Simulation summary

[SOGGA11] cubic CrIr4Ti8V3 [Pm-3m, #221] (remark: doubtful: it includes the strain energy of another functional's geometry): mixing energy relative to Ti2CrIr and Ti2VIr in the Fm-3m structure = 0.912 meV/atom